Benchmark for HfPd2 (I4/mmm)

Lattice constant c: measured: 8.658 Å (MoSi2 type) | calculated: PBEsol 8.616 Å; PBE 8.76 Å; r2SCAN 8.717 Å
Lattice constant a: measured: 3.399 Å (MoSi2 type); 3.4 Å (MoSi2 type) | calculated: PBE 3.428 Å; PBEsol 3.381 Å; r2SCAN 3.399 Å